Within DFT-r2SCAN, cobalt copper tin germanide (Co2CuSnGe) in Pmma, orthorhombic is found to have a saturation magnetisation μ_0M_s of 0.19 T and a spin polarization at the Fermi level of -1 %.